Simulation summary

With DFT-HSE06, we obtain for a gold-for-magnesium substitution (AuMg) in InMg2SbN4 (Pmn21) (1 in 8) (remark: doubtful) a theoretical largest energy gap near the Fermi level of 0.984 eV. Calculations on Zn2Rh2Mg (P4/mbm) with PET-OMat-S (machine-learned potential) yield a VRH shear modulus G of 48.99 GPa, an E_VRH of 130.7 GPa, a single-crystal elastic constant C11 of 169.3 GPa, a single-crystal elastic constant C12 of 115.6 GPa, a single-crystal elastic constant C13 of 100.7 GPa and a single-crystal elastic constant C33 of 212.7 GPa. Calculations on a (001) thin film of RhMg2Ca8 (about 13 Å thick (on the ordered crystal's own axes)) with DFT-HSE06 yield a theoretical band-gap energy of 0.0 eV. With DFT-HSE06, we obtain for a neutral vacant molybdenum site (VMo) in MoSc3N4 (P2/c) (32-atom cell, from the pure elements) (remark: doubtful: it includes the strain energy of another functional's geometry) a formation energy of 3.2 eV. With DFT-PBEsol, we obtain for a lutetium-for-hafnium substitution (LuHf) in tetragonal strontium hafnate (I4/mcm) (1 in 6) (remark: doubtful: the moment doesn't fit the electron count, so bands are partly filled on this k-mesh) a theoretical largest energy gap near the Fermi level of 4.039 eV and a theoretical HOMO-LUMO energy gap ΔE_HL of 0.000 eV. In experiments on undoped SrHfO3 (cubic perovskite, Pm-3m), the band gap is 6.1 eV. With DFT-PBEsol, we obtain for Ti2HfN2 (010) (Immm) (4.1 Å film) a surface energy per unit area of 2.1 J/m². Calculations on a (001) film of Au2Ga5 (about 10 Å thick (on the ordered crystal's own axes), with Hg for the outermost Au) with DFT-HSE06 yield a theoretical band-gap energy of 0.0 eV. Calculations on a tin-for-aluminum substitution (SnAl) (site 1 of 4) in Al3Cu (R-3m) (1 in 24) with DFT-r2SCAN yield a ΔE_sub of 1.2 eV.